Hf2SnS5Se, sheet by vdW-DF3-opt2 -> CBM depth below vacuum 5.70 eV
intermetallic Ca3Cu2 (No. 127), point defect Y_Ca (6-fold site), site fraction 1/18 by r²SCAN+SOC -> density of states within about 0.4 eV of the Fermi energy 0.661 states/eV per atom
CdZn4SSe4 (No. 119), (100) surface, film thickness 8.0 Å by HSE12 -> theoretical lowest direct bandgap 2.927 eV
Sc3S2 (R-3c) by DFT (r2SCAN) -> theoretical bandgap 0.00 eV
intermetallic Ti6Ir7Al16 (No. 225) by AM05 -> density of states within about 0.4 eV of the Fermi energy 0.559 states/eV per atom
Ba4Pd3 (I-43d), neutral Pd vacancy, 28-atom cell, Ba-rich by hybrid DFT (HSE06) (remark: doubtful: it includes the strain energy of another functional's geometry) -> energy of formation -0.13 eV
HfCoSi (hafnium cobalt silicide) (No. 62), point defect Si_i^{0}, 24-atom supercell by DFT (PBEsol) -> density of states within about 0.4 eV of the Fermi energy 0.517 states/eV per atom
intermetallic TaNbMoAl9 (No. 42) by DFT (r2SCAN) -> density of states within about 0.4 eV of the Fermi energy 0.294 states/eV per atom
In3Bi3Se8 (indium bismuth selenide) (No. 166) by DFT (r2SCAN) -> density of states within about 0.4 eV of the Fermi energy 0.241 states/eV per atom
Hf3ZrNi4Ga2BiSb (No. 5) by hybrid DFT (HSE06) -> crystallographic density Dx 10.31 g/cm³, mean distance to the closest neighbouring atom 2.538 Å, lattice constant a 8.468 Å, length of lattice vector b 11.95 Å, length of lattice vector c 5.989 Å, β angle of the conventional unit cell 135.0 degrees
BaYb2NiO5 (Immm) by v2-sregTM (remark: 4f moments left out) -> total magnetic moment per atom 0.22 μB per atom
CdGeN2, (010) film, about 14 Å thick (on the ordered crystal's own axes), with Mg for the outermost Cd by HISS -> theoretical lowest direct bandgap 3.058 eV
Ge6SnSe8 (No. 148), sheet, 2L by hybrid DFT (HSE06) -> ionization potential (IP) 5.78 eV
SnAs (tin arsenide), sheet by mBEEF -> CBM depth below vacuum 4.29 eV
Hf2NbVN4 (Cm), neutral N vacancy (next to 4 Hf, 1 Nb and 1 V), 32-atom cell, from the pure elements by r²SCAN+SOC (remark: doubtful: it includes the strain energy of another functional's geometry) -> energy of formation 3.45 eV
intermetallic TaCu2Al (No. 123) by r²SCAN+SOC -> theoretical bandgap 0.00 eV
intermetallic Pt3In (No. 194) by hybrid DFT (HSE06) -> theoretical bandgap 0.00 eV [measured: Pt3In (Cu3Au type, Pm-3m): band gap = 0 eV (a metal, no gap)]
InAlS2 (indium aluminum sulfide) (No. 62), point defect Pb_In, with 12.5% lead by hybrid DFT (HSE06) -> theoretical maximum gap around the Fermi energy 0.859 eV, theoretical HOMO-LUMO energy gap ΔEHL 0.000 eV
Te6As3P5 (No. 6) by HSE06+D3(BJ) (remark: doubtful: it includes the strain energy of another functional's geometry) -> E_f 0.20 eV per atom
HfMo2N3 (hafnium molybdenum nitride) (No. 182), (10-10) surface, film thickness 4.3 Å by HISS -> theoretical bandgap 0.00 eV
Fr2ZnSe2 (francium zinc selenide) (No. 72), point defect Hg_Zn, site fraction 1/6 by B1WC -> theoretical maximum gap around the Fermi energy 2.448 eV, theoretical HOMO-LUMO energy gap ΔEHL 2.448 eV
Y6RuSb2 (yttrium ruthenium antimonide) (No. 189), (10-10) surface, film thickness 14.1 Å by hybrid DFT (HSE06) -> vacuum work function 2.94 eV
KB3H8 (No. 63) by hybrid DFT (HSE06) -> theoretical maximum gap around the Fermi energy 7.010 eV, theoretical HOMO-LUMO energy gap ΔEHL 7.010 eV
Mo3Cr2N5 (molybdenum chromium nitride) (No. 187), point defect C_i^{0}, 40-atom supercell by DFT (PBEsol) -> density of states within about 0.4 eV of the Fermi energy 0.610 states/eV per atom
CaOCl, sheet by r²SCAN+D3(BJ)-ATM -> CBM depth below vacuum 3.88 eV
CdZn2Te3 (Cmc21) by hybrid DFT (HSE06) -> theoretical lowest direct bandgap 1.928 eV, hole effective mass mh* harmonically averaged over directions 0.282 m_0
Ba6Mg7 (R-3m), neutral Ba vacancy (14-fold site), 26-atom cell by DFT (r2SCAN) -> average displacement of first-nearest-neighbor atoms away from the defect site -0.209 Å, maximum atomic displacement in the host lattice 0.940 Å
intermetallic Co3Pt2Pd2Ni (No. 115), point defect Cu_Pd, site fraction 1/8 by DFT (r2SCAN) -> substitution energy 0.24 eV
Fe6SiGe2 (No. 189) by TASK -> total magnetic moment per atom 1.51 μB per atom
SnTe5 (tin telluride) (No. 10), (100) surface, film thickness 21.9 Å by hybrid DFT (HSE06) -> vacuum work function 5.41 eV
La5Cu4Zn (P4/mmm), (110) surface, 5.1 Å film by hybrid DFT (HSE06) -> vacuum work function 2.64 eV
La4AsTe3 (No. 65), point defect Cl_Te (site 2 of 2), site fraction 1/12 by DFT (PBEsol) -> density of states within about 0.4 eV of the Fermi energy 0.562 states/eV per atom